C_Sn⁰ (site 1 of 2) in Sn₂Si₇C (P1, #1) (30-atom host supercell, chemical potentials taken from the elemental phases) was studied in r2SCAN meta-GGA (remark: doubtful: it includes the strain energy of another functional's geometry), where its formation energy E_f equals 0.6 eV.

V_Nb⁰ in intermetallic NbMo₂ (P3̄m1, #164) (27-atom supercell, Mo-rich conditions) was studied in r2SCAN meta-GGA, where its formation energy E_f equals 3.4 eV.

A neutral Zr-on-Hf antisite in HfZrO4 (P21/c) (36-atom cell, from the pure elements) was studied in DFT-LDA (remark: doubtful), where its formation energy E_f equals 0.4 eV.

Hᵢ⁰ in half-Heusler TiCoSb (24-atom host supercell, chemical potentials taken from the elemental phases) was studied in DFT (PBEsol), where its formation energy E_f equals 1.1 eV.

Within DFT (PBE), Nb_In⁰ in intermetallic Nb₆AlIn (Pm3̄, #200) (32-atom host supercell, chemical potentials taken from the elemental phases) (remark: doubtful: it includes the strain energy of another functional's geometry) is found to have a formation energy E_f of -0.4 eV.

Within r2SCAN+rVV10, a neutral Pb vacancy in tetragonal PbTiO3 (P4mm) (under +2% of biaxial strain in the (001) plane, 40-atom cell, from the pure elements) is found to have a formation energy E_f of 5.3 eV.

Within MACE-MPA-0 (machine-learned potential), V_Zr⁰ (next to 6 Ti and 6 Zr) in intermetallic Zr₂Ti₃ (Cm, #8) (30-atom supercell, Ti-rich conditions) is found to have a formation energy E_f of 2.0 eV.

Within BLYP, V_Ge⁰ in GeSb₂Se₄ (R3̄m, #166) (28-atom host supercell, chemical potentials taken from the elemental phases) (remark: doubtful: it includes the strain energy of another functional's geometry) is found to have a formation energy E_f of 0.3 eV.

V_P⁰ in calcium zinc phosphide CaZn₂P₂ (P1̄, #2) (30-atom supercell at +1.5% equibiaxial strain parallel to (101̄0), pure elements as reservoirs) was studied in PET-OMAD-S (machine-learned potential), where its formation energy E_f equals 2.6 eV.

Si_Sn⁰ (next to 1 Ge and 3 Si) in SnGeSi (P3m1, #156) (24-atom host supercell, chemical potentials taken from the elemental phases) was studied in MACE-MPA-0 (machine-learned potential), where its formation energy E_f equals -0.1 eV.

Within DFT-LDA, V_Zn⁰ (site 1 of 6) in Zn₂SeTe (Pm, #6) (24-atom host supercell, chemical potentials taken from the elemental phases) (remark: doubtful: it includes the strain energy of another functional's geometry) is found to have a formation energy E_f of 2.5 eV.

V_O⁰ (site 3 of 8) in zirconium titanium oxide ZrTi₃O₈ (Pm, #6) (24-atom host supercell, chemical potentials taken from the elemental phases) was studied in DFT (PBEsol), where its formation energy E_f equals 6.3 eV.

V_Sr⁰ (next to 12 Sr) in intermetallic BaSr₄ (R3̄m, #166) (35-atom supercell, Sr-rich conditions) was studied in SevenNet-l3i5 (machine-learned potential), where its formation energy E_f equals 0.2 eV.

Within DFT (PBEsol), a neutral Zn vacancy in Zn2SiO4 (I-42d) (28-atom cell, from the pure elements) is found to have a formation energy E_f of 6.4 eV.

V_Ge⁰ (6-fold site) in γ-Ge₃N₄ (Fd3̄m, #227) (28-atom supercell, Ge-rich conditions) was studied in MACE-MPA-0 (machine-learned potential), where its formation energy E_f equals 6.3 eV.

Within MACE-MPA-0 (machine-learned potential), V_Pd⁰ (11-fold site) in palladium arsenide Pd₂As (P31m, #157) (27-atom supercell, As-rich conditions) is found to have a formation energy E_f of 0.0 eV.